Crystal; Case; Method; Remark; Adsorption energy (negative if bound) [eV]
XeF2 adsorbate on a bare m-ZrO2(-111) slab; 0.75 intact molecules per nm²; rev-vdW-DF2//r²SCAN+rVV10; "not checked against measurements; at best metastable, as a reacted form is lower in r2SCAN+rVV10"; -0.74